Calculated properties

Task: estimate the PBE+D3(BJ) result for Mo1 S7 Se1 W3 (space group P3m1, #156) (-1% equibiaxial strain in (0001)).
Answer: lattice parameter a 3.136 Å, unit-cell parameter c 24.49 Å, density 7.568 g/cm^3, average nearest-neighbor distance ⟨d_NN⟩ 2.410 Å, smallest first-neighbour distance of tungsten 2.397 Å and longest W–X distance (X = first-shell neighbor) 2.518 Å

Task: estimate the DFT (PBEsol) result for Ag1 F5 Li4 (space group I4/mmm, #139).
Answer: lattice parameter a 3.141 Å, unit-cell parameter c 21.37 Å, density 3.634 g/cm^3 and average nearest-neighbor distance ⟨d_NN⟩ 1.950 Å